Simulation summary

r2SCAN run on Ga16Al16BiAs31 (Fmm2), (100) surface finished: surface energy per unit area = 0.75 J m-2
r2SCAN+rVV10 run on stannite ZnCu2GeSe4(110) surface (I-42m) (remark: may be polar) finished: surface energy per unit area = 0.62 J m-2
r2SCAN+D4 run on YB(0001) surface (R-3m) finished: surface energy per unit area = 1.00 J m-2
r2SCAN run on Mo2N (I41/amd), (101) surface finished: surface energy per unit area = 2.31 J m-2
PBEsol run on rock salt ScS(100) surface (Fm-3m) finished: surface energy per unit area = 0.60 J m-2
r2SCAN+rVV10 run on V2TiO4(100) surface (Fd-3m) finished: surface energy per unit area = 1.91 J m-2
r2SCAN run on ErAl2 (Fd-3m), (311) surface finished: surface energy per unit area = 1.45 J m-2
r2SCAN run on In8Ba8O19(110) surface (Cm) finished: surface energy per unit area = 0.95 J m-2
r2SCAN+D4 run on Y3N2(01-15) surface (R-3m) finished: surface energy per unit area = 1.15 J m-2
r2SCAN run on Nb4Ta4Ag7RbO24(110) surface (I4mm) finished: surface energy per unit area = 1.14 J m-2
r2SCAN run on BaHoAgTe3 (Cmcm), (010) surface finished: surface energy per unit area = 0.47 J m-2
r2SCAN run on Pb3Zr5(10-10) surface (P63/mcm) finished: surface energy per unit area = 1.37 J m-2
r2SCAN run on In2CaP2(10-11) surface (P63/mmc) (remark: may be polar) finished: surface energy per unit area = 0.85 J m-2
r2SCAN run on Sc3GeC(100) surface (Pm-3m) finished: surface energy per unit area = 1.35 J m-2
r2SCAN run on SnCd2GeP4(001) surface (I-4) finished: surface energy per unit area = 0.78 J m-2
r2SCAN run on ErPr2Si2(111) surface (P4/mbm) finished: surface energy per unit area = 1.26 J m-2
r2SCAN run on NbTi2O5(001) surface (C2/m) finished: surface energy per unit area = 1.01 J m-2
r2SCAN run on PtV20Si4C7(112) surface (Cmm2) finished: surface energy per unit area = 2.67 J m-2
r2SCAN run on Cu5IrLa3(10-13) surface (P-6m2) finished: surface energy per unit area = 0.99 J m-2
r2SCAN run on Pd4SiSb (Pnma), (114) surface finished: surface energy per unit area = 1.00 J m-2
r2SCAN run on LaMg6Ag4 (P-6m2), (30-31) surface finished: surface energy per unit area = 0.92 J m-2
r2SCAN+rVV10 run on MgCu2SiS4(110) surface (Pmn21) finished: surface energy per unit area = 0.53 J m-2
r2SCAN+rVV10 run on Lu(20-21) surface (P63/mmc) finished: surface energy per unit area = 1.37 J m-2
r2SCAN run on Ga13Rh4(110) surface (C2/m) (remark: perhaps lowered by a distortion) finished: surface energy per unit area = 0.63 J m-2
r2SCAN run on ordered V5Ge1.5Si1.5(111) surface (Fmm2) finished: surface energy per unit area = 1.98 J m-2
r2SCAN run on AlZn2Sc2(111) surface (Cmmm) finished: surface energy per unit area = 1.28 J m-2
r2SCAN+U run on Fe2MgO4(211) surface (P4122) (remark: may be polar) finished: surface energy per unit area = 1.62 J m-2
r2SCAN+rVV10 run on AcSiSe3(10-1) surface (P21/c) finished: surface energy per unit area = 0.61 J m-2
r2SCAN run on LaAsTe(111) surface (Pnma) finished: surface energy per unit area = 0.63 J m-2
r2SCAN run on Ti3Hf2N4(10-12) surface (P-3m1) finished: surface energy per unit area = 2.07 J m-2
r2SCAN run on PuNi3-type Ir3Nd(01-12) surface finished: surface energy per unit area = 2.03 J m-2
r2SCAN run on Pt4Ba3As4(015) surface (Immm) finished: surface energy per unit area = 0.66 J m-2